First-principles data

LAK on r2SCAN geometries run on amorphous-phase In2O3, O atom (bonded to 4 In at 2.08 to 2.37 Å), quenched sample no. 2, free of defects (remark: such values missed their lab check; a learned potential made the glass) finished: ¹⁷O quadrupolar coupling constant C_Q = -2.58 MHz
LC-ωPBE-D3(BJ)/SMD//B3LYP-D4 with no outer waters and a literature proton hydration energy run on the aqueous equilibrium [Fe(C2H6O7P2)(OH)(H2O)3] ⇌ [Fe(C2H5O7P2)(OH)(H2O)3]⁻ + H⁺, ligand, in any protonation state: 1-hydroxyethane-1,1-diphosphonate (remark: the same calculation in ωB97M-V/SMD missed its lab check; the method's mean absolute error on like measurements is 4.1 log units) finished: acid ionization constant (pK_a) at 25 °C = 3.4
r2SCAN run on amorphous oxide with a metal composition of In:Ga:Zn = 5:1:3, O atom (bonded to 2 In and 2 Zn; 2.69 Å from the defect) at an O vacancy holding two H (charge +2; as one H on metal and a hydroxyl; the missing O was bonded to 2 In and 1 Zn; nearest metals In at 2.0 Å, In at 2.1 Å, Zn at 2.3 Å, In at 3.2 Å and Zn at 3.3 Å) (remark: not checked against measurements; a learned potential made the glass; without the cell's charged background, about 0.2 eV higher per unit of positive charge; with the core hole its sign may differ) finished: O 1s binding energy shift in the initial-state approximation, relative to the O mean in the pristine film = 0.15 eV, initial-state ΔBE(O 1s) vs. the same atom without the defect = 0.31 eV
LC-ωPBE-D3(BJ)/SMD//B3LYP-D4 run on the aqueous cleavage of the Si-O bond of Si(OSiH3)2F-OSiH3 (a cluster model of SiO2) by H3PO4, 3 further explicit waters, etchant at 1 mol/L, associative path (remark: this method missed its lab check) finished: ΔG_RC relative to isolated reactants (T = 25 °C) = 29.2 kJ/mol, ΔG_TS1 relative to the sum of the isolated reactants (Si–O bond making, T = 25 °C) = 52.2 kJ/mol, ΔG for forming the first intermediate, an adduct, from the separate reactants at 25 °C = 40.7 kJ/mol, Gibbs free energy change from the separated reactants to the second intermediate, an adduct, at 25 °C = 54.3 kJ/mol, Gibbs energy ΔG of the post-reactive complex relative to the reactants at infinite separation (25 °C) = 32.8 kJ/mol